Computed values

We ran r2SCAN with HSE06 band edges on a Li_i center in cubic SrTiO3 (space group Pm-3m) (under the most favourable growth conditions for the dopant, Δμ_Li = -0.44 eV relative to the elemental phase) (remark: a lower state may be missing; not checked against measurements) and found that its formation energy at the VBM for charge state +1 is -1.93 eV and its ΔHf (EF = E_VBM + Eg/2) is -0.26 eV.
We ran LAK on r2SCAN geometries on a Zn atom (bonded to 4 O; 3.92 Å from the defect) at an O vacancy holding two H (charge 0; as two H on metals; the missing O was bonded to 2 Ga and 1 Zn; nearest metals Ga at 1.7 Å, Ga at 2.9 Å, Ga at 3.1 Å, Zn at 3.6 Å and Ga at 3.7 Å) in amorphous Ga-Zn-O with Ga:Zn = 1:1 (remark: such values missed their lab check; a learned potential made the glass; includes a lasting rearrangement of the glass) and found that its ⁶⁷Zn quadrupole coupling constant (C_Q) is 12.5 MHz.
We ran harmonic transition-state theory on rev-vdW-DF2 on RuOF4* → RuF4* + O* on Ru(0001) precovered with 9.8 O/nm² (cell cross-section 1.02 nm^2) (remark: this method missed its lab check on clean surfaces' barriers; may be too fast, as any rise to the separated fragments isn't counted) and found that its common logarithm of the reaction probability per surface collision from the gas phase at 300 °C, layer blocking not included is 0.0.
When F-43m ZnTe with [Na_Zn] = 1.1×10²¹ cm⁻³ (6.25% of Zn sites) (non-SOC calculation, ordered array of charge-neutral dopants, undoped r2SCAN+rVV10 cell parameters) is calculated with TASK on r2SCAN geometries (remark: the same calculation in HSE06 missed its lab check), the optical band gap widening of the undoped host with the same number of holes in the rigid-band model is 0.452 eV, the rigid-band optical mass of the undoped host at the same hole density is 0.537 m_0 and the unscreened plasma energy Ep for an equal density of holes in the frozen band structure of the undoped crystal is 1.69 eV.
When an O atom (bonded to 3 In and 1 Ga; 3.42 Å from the defect) at an O vacancy (charge +2; the missing O was bonded to 2 In and 1 Zn; nearest metals Zn at 2.4 Å, Zn at 2.6 Å, In at 2.7 Å, In at 3.0 Å and In at 3.1 Å) in amorphous In-Ga-Zn-O (In:Ga:Zn = 2:1:3) is calculated with HSE06 on r2SCAN geometries (remark: such values missed their lab check; a learned potential made the glass), the electric quadrupole coupling constant C_Q of the O-17 nucleus is -3.79 MHz.
We ran RPBE on rescaled rev-vdW-DF2 geometries on Pd in place of one Si atom 4.2 Å below the Ru/Si-terminated CsCl-type RuSi(110) surface (remark: the same calculation in rev-vdW-DF2 missed its lab check on pure metals) and found that its substitutional energy of Pd at the Si site (μ_Pd and μ_Si from the pure solids) is 2.28 eV.
We ran binary-encounter-Bethe (BEB) theory on G0W0 levels//ωB97X-D3(BJ) on gaseous LaH3 (name: lanthanum trihydride) (remark: not checked against measurements) and found that its electron-impact ionisation rate coefficient for Maxwellian electrons at kT = 2 eV is 8.7e-16 m³/s, its electron-impact ionisation rate coefficient for Maxwellian electrons at kT = 3 eV is 5.2e-15 m³/s, its electron-impact ionisation rate coefficient for Maxwellian electrons at kT = 5 eV is 2.4e-14 m³/s and its electron-impact ionisation rate coefficient for Maxwellian electrons at kT = 10 eV is 9e-14 m³/s.
We ran HSE06 ΔSCF on r2SCAN+rVV10 geometries on a surface Zr atom (bonded to 6 O, and to S of the adsorbate; 1.1 Å below the adsorbate-free surface's top heavy atom) beside intact adsorbed H2S on pristine (-111) facet of m-ZrO2 (adsorbed at a surface density of 0.75 × 10¹⁴ per cm²) (remark: its lab check passed, but had no case like this; its calibration, in a metal, may not carry over; at best metastable, as a reacted form is lower; less sure for a transition metal in a compound) and found that its binding energy Eb of the zirconium 3d5/2 level with respect to the vacuum level of the surface without adsorbates (calibrated to one measured line) is 186.93 eV.